DFT-PBE gives H2N–Si–Si(O)–OH dimers at +0.5% strain a ΔE(strain + steric) of 0.76 eV per dimer.